Crystal  Method  Calculated min. direct gap [eV]
CaAl2Si2-type BaMg2As2  r²SCAN+D4  2.055